DFT results

GePb₃C₃Sn (Pmm2) / LDA / density of states within about 0.2 eV of the Fermi level 0.172 states/eV per atom
Nb₂Ru₄CuAl₃ (Amm2), -0.8% biaxial strain in the (010) plane / LDA / density of states within about 0.2 eV of the Fermi level 0.535 states/eV per atom / energy relative to the unstrained cell 1.991 meV/atom / mean in-plane stress, positive in tension -2.885 GPa
Ti₃VC₂N₂ (Cm), -3.6% biaxial strain in the (001) plane / PW91 / density of states within about 0.2 eV of the Fermi level 0.417 states/eV per atom / energy relative to the unstrained cell 51.28 meV/atom / mean in-plane stress, positive in tension -24.95 GPa
YSc₂InAs₄ (I4/mmm) / PBE / density of states within about 0.2 eV of the Fermi level 0.174 states/eV per atom
Ba2HfNbO6 (P4/mmm), +2.25% shear strain between [001] and [110] / AM05 / density of states within about 0.2 eV of the Fermi level 0.213 states/eV per atom
LaNiAl (P6̄2m) / PBE / density of states within about 0.2 eV of the Fermi level 0.764 states/eV per atom
GePb3 (P-4m2), at 3 GPa / SCAN / density of states within about 0.2 eV of the Fermi level 0.231 states/eV per atom
AuZr₂ (I4/mmm), on the lattice of CuZr2 / PBE / density of states within about 0.2 eV of the Fermi level 0.491 states/eV per atom
Al4AsN3 (Cm) / PBEsol / density of states within about 0.2 eV of the Fermi level 0.065 states/eV per atom
Ti2CSe2 (I4/mmm), on the lattice of Ti2CS2 / r2SCAN+rVV10 / density of states within about 0.2 eV of the Fermi level 0.370 states/eV per atom
Si₅CGe₄ (R3m), +2% uniaxial strain along [1-100] / GFN1-xTB (tight binding) / density of states within about 0.2 eV of the Fermi level 0.048 states/eV per atom
TiP-type HfP (P63/mmc) / RPBE (remark: doubtful: the average over energy may be far from the value at the Fermi level itself, and can even change the other way) / density of states within about 0.2 eV of the Fermi level 0.264 states/eV per atom
SrZrNi₄P₄ (C2/m), -0.5% biaxial strain in the (100) plane / optB88-vdW / density of states within about 0.2 eV of the Fermi level 0.321 states/eV per atom
SbAsP₂Cl₂ (P6̄m2) / PBE+D3(BJ) / density of states within about 0.2 eV of the Fermi level 0.554 states/eV per atom
Al2GaN2As (P3m1) / r2SCAN / density of states within about 0.2 eV of the Fermi level 0.188 states/eV per atom
TaVS5 (I4mm), at 1 GPa / PBEsol / density of states within about 0.2 eV of the Fermi level 0.568 states/eV per atom
W7Mo (C2/m) / r2SCAN / density of states within about 0.2 eV of the Fermi level 0.428 states/eV per atom
In₂Ga₂AsSb₃ (Imm2), at 0.5 GPa / PBE+D3(BJ) / density of states within about 0.2 eV of the Fermi level 0.482 states/eV per atom
δ-hafnium(III) nitride / SCAN / density of states within about 0.2 eV of the Fermi level 0.295 states/eV per atom / mean Fermi velocity 11.22 10⁵ m/s
TaSi3C4 (Cm) / AM05 / density of states within about 0.2 eV of the Fermi level 0.220 states/eV per atom
V₂O₅ (divanadium pentoxide) (Cmmm), on the lattice of Ta2O5 / PBE / density of states within about 0.2 eV of the Fermi level 0.357 states/eV per atom
TaWS₂Se₂ (P3m1), at 6 GPa / LDA (VWN) / density of states within about 0.2 eV of the Fermi level 0.439 states/eV per atom
GaAs (gallium monoarsenide) (P6₃/mmc) / PBE+D3(BJ) / density of states within about 0.2 eV of the Fermi level 0.422 states/eV per atom / mean Fermi velocity 8.558 10⁵ m/s / energy relative to the zinc blende structure 290.0 meV/atom
Cr₂SeTe (P4mm) / MS2 / density of states within about 0.2 eV of the Fermi level 0.431 states/eV per atom / mean Fermi velocity 2.970 10⁵ m/s / spin polarisation near the Fermi level 29.69 % / largest spin moment on one atom 0.267 μB
Pt3PdGeSi3 (Pm), -1.5% biaxial strain in the (100) plane / PBE / density of states within about 0.2 eV of the Fermi level 0.247 states/eV per atom / energy relative to the unstrained cell 5.400 meV/atom / mean in-plane stress, positive in tension -3.672 GPa
LiPt4Au2Cd (Pmmm), +2.4% biaxial strain in the (001) plane, other dimensions held / LDA / density of states within about 0.2 eV of the Fermi level 0.529 states/eV per atom / energy relative to the unstrained cell 21.77 meV/atom / mean in-plane stress, positive in tension 9.038 GPa
HfCrNO (R3m) / PBE / density of states within about 0.2 eV of the Fermi level 0.414 states/eV per atom / mean Fermi velocity 2.564 10⁵ m/s / spin polarisation near the Fermi level -95.60 % / largest spin moment on one atom 0.966 μB
ScTaV₂Re₂ (Imm2), at 8 GPa / PBEsol / density of states within about 0.2 eV of the Fermi level 0.452 states/eV per atom
RhPt (P4/mmm), -1.6% biaxial strain in the (110) plane / PBEsol / density of states within about 0.2 eV of the Fermi level 1.670 states/eV per atom / energy relative to the unstrained cell 9.492 meV/atom / mean in-plane stress, positive in tension -7.046 GPa
SnReS4, sheet / rSCAN / density of states within about 0.2 eV of the Fermi level 0.142 states/eV per atom
ZrV2W3 (Cmmm), on the lattice of TaV2W3 / PBEsol / density of states within about 0.2 eV of the Fermi level 0.918 states/eV per atom
Pd₅CdAs (P4/mmm) / PBE / density of states within about 0.2 eV of the Fermi level 0.361 states/eV per atom